hexagonal La₃CoSiS₇ (space group P6₃) | DFT (r2SCAN) | bulk over shear modulus 2.03 | longitudinal sound speed 4.96 km/s | transverse sound speed 2.70 km/s | mean sound speed 3.01 km/s | Debye temperature 319 K | minimum lattice thermal conductivity 0.73 W/(m K)
orthorhombic ordered Sr₀.₅Ca₀.₅VO₃ (space group Pmc2₁) | r2SCAN+U | bulk over shear modulus 1.88 | longitudinal sound speed 7.93 km/s | transverse sound speed 4.42 km/s | mean sound speed 4.92 km/s | Debye temperature 656 K | minimum lattice thermal conductivity 1.9 W/(m K)